Ga2BiSe4 [P4/nnc], neutral Cu interstitial, 28-atom cell, from the pure elements; rev-vdW-DF2 (remark: doubtful: it includes the strain energy of another functional's geometry); defect formation energy 1.39 eV
hexagonal WNbTe4 [P-6m2], neutral Te-site vacancy (next to 3 W), vs. pure elements, 24 atoms/cell; MACE-MPA-0 (machine-learned potential) (remark: doubtful: it includes the strain energy of another functional's geometry); defect formation energy 2.41 eV
CuAu-ordered In0.5Ga0.5P [P-4m2], neutral Ga-site vacancy, vs. pure elements, 32 atoms/cell; MACE-MPA-0 (machine-learned potential); defect formation energy 2.68 eV
monoclinic W7TaN8 [Pm], neutral W-site vacancy (site 2 of 7), vs. pure elements, 32 atoms/cell; r2SCAN meta-GGA; defect formation energy -2.77 eV
monoclinic PdPtCo2Si4 [Pm], neutral Si on the Pd site, vs. pure elements, 32 atoms/cell; r2SCAN meta-GGA (remark: doubtful: it includes the strain energy of another functional's geometry); defect formation energy 2.43 eV
rhombohedral Zr2Hf2N3 [R3m], neutral Zr-site vacancy (3-fold site), biaxially strained by -0.8% in the (0001) plane (ordered-cell indices), supercell of 28 atoms, chemical potentials of the pure elements; MACE-MPA-0 (machine-learned potential); defect formation energy 3.14 eV
tetragonal NbHf3O8 [I-42m], neutral O-site vacancy (10-fold site), vs. pure elements, 24 atoms/cell; r2SCAN meta-GGA (remark: doubtful: it includes the strain energy of another functional's geometry); defect formation energy 6.22 eV
cubic Cd3ZnLi4As4 [P-43m], neutral Li-site vacancy (4-fold site), vs. pure elements, 24 atoms/cell; PET-OMat-S+D3(BJ) (machine-learned potential); defect formation energy 1.79 eV
BiSbSeTe2 [P1], neutral Bi-on-Se antisite (3-fold site), 30-atom cell, from the pure elements; GGA-PBEsol; defect formation energy 0.88 eV
Ga4N2PAs [P3m1], neutral N vacancy (site 2 of 2), 32-atom cell, from the pure elements; GGA-PBE; defect formation energy 1.46 eV
orthorhombic Ti3NbSi4 [Pmmm], neutral Ti-site vacancy (site 3 of 3), biaxially strained by -1.2% in the (001) plane (ordered-cell indices), supercell of 32 atoms, chemical potentials of the pure elements; GGA-PBE (remark: doubtful: it includes the strain energy of another functional's geometry); defect formation energy 1.38 eV
rhombohedral ordered InP0.5As0.5 [R3m], neutral P on the In site (next to 3 As and 1 P), vs. pure elements, 28 atoms/cell; DFT-LDA (remark: doubtful: it includes the strain energy of another functional's geometry); defect formation energy 2.19 eV
hexagonal MoWSe2Te2 [P-6m2], neutral Te-site vacancy, vs. pure elements, 24 atoms/cell; PET-MAD-S 1.6 (machine-learned potential) (remark: doubtful: it includes the strain energy of another functional's geometry); defect formation energy 2.05 eV
rhombohedral ordered Ge0.9Si0.1 [R3m], neutral Cu at an interstitial site, 40-site supercell, μ_Si at the Si-rich limit; r2SCAN meta-GGA (remark: doubtful: it includes the strain energy of another functional's geometry); defect formation energy 1.83 eV
orthorhombic PtZrSi2 [Pmma], neutral Zr-site vacancy, vs. pure elements, 32 atoms/cell; PET-OMat-S (machine-learned potential); defect formation energy 3.16 eV
orthorhombic NiPtTi2Si2 [Pmn21], neutral Pt-site vacancy, vs. pure elements, 24 atoms/cell; MACE-MPA-0 (machine-learned potential); defect formation energy 2.65 eV
trigonal InScYN3 [P3m1], neutral In on the Sc site (site 1 of 2), vs. pure elements, 36 atoms/cell; r2SCAN+rVV10; defect formation energy 4.48 eV
Nb4WCN4 [P3m1], neutral N vacancy (site 3 of 4), 40-atom cell, from the pure elements; GGA-PBEsol; defect formation energy 3.73 eV
monoclinic Al2Ga3InN6 [Cm], neutral N-site vacancy (next to 2 Al and 2 Ga), vs. pure elements, 36 atoms/cell; MACE-MPA-0+D3(BJ) (machine-learned potential); defect formation energy 4.33 eV
monoclinic FeRbTe2 [C2/c], neutral Rb-site vacancy, vs. pure elements, 32 atoms/cell; MACE-MPA-0 (machine-learned potential); defect formation energy 2.15 eV
Ag2InSn [P4/mmm], neutral In vacancy, 32-atom cell, from the pure elements; DFT-LDA (remark: doubtful: it includes the strain energy of another functional's geometry); defect formation energy 0.63 eV
tetragonal NbTiC2 [P4/mmm], neutral Ti on the Nb site, vs. pure elements, 32 atoms/cell; PET-OMat-S (machine-learned potential); defect formation energy -0.73 eV
rhombohedral ordered Mg0.5Zn0.5O [R-3m], neutral Li at an interstitial site, +2.4% equibiaxial strain in (0001) ∥ cubic {111}, supercell size: 28 atoms, pure elemental reservoirs; GGA-PBE (remark: doubtful: it includes the strain energy of another functional's geometry); defect formation energy 2.63 eV
orthorhombic MgGeCS [Pmm2], neutral S on the Ge site, vs. pure elements, 32 atoms/cell; GGA-PBEsol; defect formation energy 1.67 eV
chalcopyrite silver aluminum selenide [I-42d], neutral Ag-site vacancy, vs. pure elements, 32 atoms/cell; GGA-PBE; defect formation energy 0.87 eV
monoclinic ordered Ge0.25Sn0.75O2 [P2/m], neutral Sn-site vacancy (site 1 of 2), vs. pure elements, 48 atoms/cell; r2SCAN meta-GGA; defect formation energy 13.17 eV
trigonal Ag3Li3Cl5Br [P3m1], neutral Li-site vacancy (site 1 of 3), vs. pure elements, 36 atoms/cell; PET-OMat-S (machine-learned potential); defect formation energy 2.95 eV
PdSeS [P21/c], neutral Pd vacancy (site 1 of 2), 24-atom cell, from the pure elements; SCAN (remark: doubtful: it includes the strain energy of another functional's geometry); defect formation energy 1.61 eV
orthorhombic Al4Ba [Immm], neutral Al-site vacancy (4-fold site), in-plane strain: -3% biaxial, plane: (100), cell size: 25 atoms, μ_Ba at the Ba-rich limit; MACE-MPA-0 (machine-learned potential); defect formation energy 0.68 eV
CdSbSe3, neutral Se-site vacancy in a sheet, vs. pure elements, 30 atoms/cell; GGA-PBEsol (remark: doubtful); defect formation energy -0.21 eV
W4SSe7 [P3m1], neutral S interstitial, 36-atom cell, from the pure elements; DFT-LDA (remark: doubtful: it includes the strain energy of another functional's geometry); defect formation energy 1.13 eV
rhombohedral Al4As2SbP [R3m], neutral As on the Al site (next to 1 As and 3 Sb), vs. pure elements, 32 atoms/cell; MACE-MPA-0 (machine-learned potential); defect formation energy 1.17 eV